WC-type MoN (space group P-6m2, no. 187), shear strain of +1.2% between the [11-20] and [0001] directions by PET-OMat-S (machine-learned potential) → softest optical mode frequency at q = 0 (negative if unstable) 366.0 cm-1